Calculated properties

## Cr₄Ta₃ in I4/mmm
HSE06 results
atomic volume: 14.1 Å³/atom